Simulation summary

With GGA-PBEsol, we obtain for Sc4MgZnGa2 (#123) a volume of 18.8 Å³/atom.
With vdW-DF3-opt1, we obtain for Ru5NiAl6 (#65) a volume of 13.0 Å³/atom.